Calculated properties

Y3IrO7 (P21/m); r2SCAN meta-GGA; main component Vzz of the EFG tensor at Ir: 21.7 ×10²¹ V/m²; electric field gradient asymmetry η at the iridium nucleus: 0.65; magnitude of CQ(Ir): 428 MHz; highest Ir NQR frequency: 228 MHz
Y2IrAl8 (P4/mmm); r2SCAN meta-GGA; main component Vzz of the EFG tensor at Ir: 3.54 ×10²¹ V/m²; electric field gradient asymmetry η at the iridium nucleus: 0.00; magnitude of CQ(Ir): 69.9 MHz; highest Ir NQR frequency: 35.0 MHz
Mg6AuBi2 (P-62m); r2SCAN meta-GGA; main component Vzz of the EFG tensor at Au: 21.7 ×10²¹ V/m²; electric field gradient asymmetry η at the gold nucleus: 0.00; magnitude of CQ(Au): 287 MHz; highest Au NQR frequency: 144 MHz; main component Vzz of the EFG tensor at Bi: -3.19 ×10²¹ V/m²
Rb2CuHgCl5 (Cmc21); r2SCAN+rVV10; main component Vzz of the EFG tensor at Hg: -15.7 ×10²¹ V/m²; electric field gradient asymmetry η at the mercury nucleus: 0.53
CuAu2Zn (I4/mmm); r2SCAN meta-GGA; main component Vzz of the EFG tensor at Au: -2.22 ×10²¹ V/m²; electric field gradient asymmetry η at the gold nucleus: 0.00
Co14IrPt (P4/mmm); r2SCAN meta-GGA; main component Vzz of the EFG tensor at Ir: -0.78 ×10²¹ V/m²; electric field gradient asymmetry η at the iridium nucleus: 0.00; magnitude of CQ(Ir): 15.3 MHz; highest Ir NQR frequency: 7.65 MHz; main component Vzz of the EFG tensor at Pt: -1.07 ×10²¹ V/m²; electric field gradient asymmetry η at the platinum nucleus: 0.00
Y4RhGa (C2/c); r2SCAN meta-GGA; main component Vzz of the EFG tensor at Rh: 13.2 ×10²¹ V/m²; electric field gradient asymmetry η at the rhodium nucleus: 0.35; main component Vzz of the EFG tensor at Ga: 7.15 ×10²¹ V/m²; electric field gradient asymmetry η at the gallium nucleus: 0.13; magnitude of CQ(Ga): 29.6 MHz; highest Ga NQR frequency: 14.8 MHz
Cu2HgI3Br (Cm); r2SCAN+rVV10; main component Vzz of the EFG tensor at Hg: 7.19 ×10²¹ V/m²; electric field gradient asymmetry η at the mercury nucleus: 0.12
Nb2PtAu (Cmmm); r2SCAN meta-GGA; main component Vzz of the EFG tensor at Au: -16.5 ×10²¹ V/m²; electric field gradient asymmetry η at the gold nucleus: 0.29; magnitude of CQ(Au): 219 MHz; highest Au NQR frequency: 111 MHz
Tl3HgCd2F9 (P-3m1); r2SCAN meta-GGA; main component Vzz of the EFG tensor at Hg: 1.45 ×10²¹ V/m²; electric field gradient asymmetry η at the mercury nucleus: 0.00; magnitude of CQ(Hg): 13.5 MHz; highest Hg NQR frequency: 6.76 MHz
Pd3Au (Imm2); r2SCAN meta-GGA; main component Vzz of the EFG tensor at Au: 1.09 ×10²¹ V/m²; electric field gradient asymmetry η at the gold nucleus: 0.80; magnitude of CQ(Au): 14.4 MHz; highest Au NQR frequency: 7.90 MHz
LaAu2GaAl (I-4m2); r2SCAN meta-GGA; main component Vzz of the EFG tensor at Au: -1.31 ×10²¹ V/m²; electric field gradient asymmetry η at the gold nucleus: 0.99